Calculated properties

Formula, Symmetry, Functional, Shear modulus [GPa], Young's modulus [GPa]
FeMo2O4, I41/amd, r2SCAN+U, 41, 113
Li12Mg3Hf2Zr7N18, Cm, DFT (r2SCAN), 108, 260
Tc6CoIr3, P21/m, DFT (r2SCAN), 192, 483
Ni3GeSi5, P-3m1, DFT (r2SCAN), 55, 147
Zr2VMnGe2, P-4m2, DFT (r2SCAN), 74, 186
MgGa2N2, P63/mmc, DFT (r2SCAN), 112, 269
HoIrIn, P-62m, DFT (r2SCAN), 39, 105
Lu5Ge3, P63/mcm, DFT (r2SCAN), 65, 155